Simulation summary

r2SCAN with a full core hole gives an O atom (neighbours In at 2.11 Å (which has 5 O), In at 2.26 Å (5 O), In at 2.26 Å (5 O), In at 2.62 Å (6 O); 2.75 Å from the defect) at an O vacancy (charge 0; the missing O was bonded to 3 In; nearest metals In at 1.5 Å, In at 2.0 Å, In at 2.3 Å, In at 3.4 Å and In at 3.6 Å) in In₂O₃ in the amorphous phase (convolved with a 1 eV broadening function, energies calibrated on the observed peak of ZnO) (remark: not checked against measurements; a learned potential made the glass; it may ionize in a larger cell) a peak cross-section of the O K-edge absorption (1st of 4 peaks) of 0.92 Mb, a peak cross-section of the O K-edge absorption (2nd of 4 peaks) of 0.94 Mb, a peak cross-section of the O K-edge absorption (3rd of 4 peaks) of 0.74 Mb and a peak cross-section of the O K-edge absorption (4th of 4 peaks) of 0.33 Mb.
one-shot HSE06 on r2SCAN+rVV10 orbitals and geometries predicts that an isolated slab with 2 metal-atom layers built from bulk P21/c Hf₀.₅Zr₀.₅O₂ in the (100) orientation (Hf/Zr/Hf/Zr plane sequence, bare faces) (remark: this method missed its lab check; the k-mesh can miss a band edge) has an ionisation energy (from the bulk band edge, mean of both faces) of 8.31 eV.
LAK + Boltzmann transport with a constant mean free path gives orthorhombic Pb₅Sc₆ [Ibam] (at the r2SCAN equilibrium geometry, lattice constants ordered c < a < b) (remark: the same calculation in r2SCAN missed its lab check; a component's sign depends on the scattering that is assumed) an ordinary weak-field Hall coefficient at 295 K (negative if electron-like) (field along a) of 11.1 ×10⁻¹⁰ m³/C, an ordinary weak-field Hall coefficient at 295 K (negative if electron-like) (field along b) of 9.24 ×10⁻¹⁰ m³/C, an ordinary weak-field Hall coefficient at 295 K (negative if electron-like) (field along c) of 2.57 ×10⁻¹⁰ m³/C and an ordinary weak-field Hall coefficient at 295 K (negative if electron-like) (averaged over directions) of 7.63 ×10⁻¹⁰ m³/C.
r2SCAN+rVV10 gives Ga(Ge) in alpha-GeSe a unpaired electrons (charge +1) of 0.0, a unpaired electrons (charge 0) of 1, a unpaired electrons (charge -1) of 0.0 and a local moment on the Ga atom (charge 0, in its PAW sphere) of 0.23 μB.
r2SCAN+rVV10 predicts that SiH2(NHtBu)2 adsorbed on fluorinated wurtzite ZnO(10-10), with 11.9 F per nm² (molecularly adsorbed at 0.50 per nm²) (remark: the surface is metastable, as it has a lower form; a bond of the surface opens) has a deformation energy of the surface of 1.23 eV, a deformation energy of the adsorbate of 0.49 eV, an interaction energy of the deformed adsorbate and surface of -3.50 eV and a nonlocal dispersion term of the adsorption energy of -0.71 eV.
r2SCAN gives an O atom (neighbours Ga at 1.86 Å (which has 4 O), Ga at 1.88 Å (3 O), Zn at 2.12 Å (4 O), Ga at 2.19 Å (5 O); 3.27 Å from the defect) at an O vacancy (charge +1; the missing O was bonded to 1 In and 3 Ga; nearest metals Ga at 1.8 Å, Ga at 2.1 Å, Ga at 2.5 Å, In at 2.5 Å and Ga at 3.2 Å) in amorphous In-Ga-Zn oxide (In:Ga:Zn = 1:4:1) (remark: a learned potential made the glass; this form is never the stable one in HSE06) a net s spin on the atom (in its PAW sphere) of 0.004 electrons and a net p spin on the atom (in its PAW sphere) of 0.041 electrons.
RPBE//rev-vdW-DF2 predicts that the loss of one F atom from adsorbed RhF₃ to the Rh(111) surface, leaving RhF₂* and F* (remark: the saddle is mainly another motion than the bond's breaking) has an activation barrier from the adsorbed reactant of 0.57 eV.
r2SCAN+rVV10 predicts that wurtzite GaN with Mg on 8.33% of the cation sites and Ge on 8.33% of the cation sites (stress-free, one quasi-random Ga40Mg4Ge4N48 cell) (remark: not checked against measurements) has a static permittivity perpendicular to c (at fixed strain) of 9.62 and a static permittivity along c (at fixed strain) of 10.65.